Calculated properties

According to BEEF-vdW, MnNiGa4 (space group #123) (on the lattice of MnNiSi4) has a mean density of states in a window of roughly ±0.2 eV centred on EF of 0.404 states/eV per atom, a spin polarization near the Fermi level of -12.64 % and a largest local magnetic moment (spin contribution) of 1.922 Bohr magnetons. According to PBEsol, Sr2CoB2O6 (space group C2/m) (+3% biaxial strain in the (001) plane) has an a of 9.213 Å, a unit-cell parameter b of 5.287 Å, a unit cell dimension c of 5.937 Å, a ρ of 4.606 g/cm³, a mean nearest-neighbour (NN) spacing of 1.672 Å and a minimum first-shell coordination distance d_min of B of 1.375 Å. According to r²SCAN, Pb5SnS5Se (space group #6) has an average volume per atom of 27 Å3/atom. According to r²SCAN+rVV10, pyrochlore Lu2V2O7 (no spin) (remark: doubtful: it includes the strain energy of another functional's geometry) has a total energy referenced to the ferromagnetically initialised calculation of 480.4 meV per V atom. According to BEEF-vdW, Ti5MoRu4 (space group #123) (+4.5% shear strain between [001] and [110]) has a mean density of states in a window of roughly ±0.2 eV centred on EF of 0.574 states/eV per atom. According to HSE06, Y3TaO7 (space group #63) (+4.5% shear strain between [001] and [100]) has a mean nearest-neighbour (NN) spacing of 2.085 Å, a minimum first-shell coordination distance d_min of O of 1.966 Å and a maximum first-shell O–neighbour separation r_max of 2.359 Å. At the r²SCAN level, W2Ta3Ni (space group P4/mmm) shows a ρ of 16.76 g/cm³, a mean nearest-neighbour (NN) spacing of 2.719 Å, an a of 3.248 Å, a unit cell dimension c of 9.100 Å and a ⟨dNN⟩ (Ta site, 12-fold coordination) of 2.941 Å. At the LDA level, titanium nitride bromide (space group #166) (on the lattice of ZrNBr) shows a calculated direct band gap of 1.185 eV.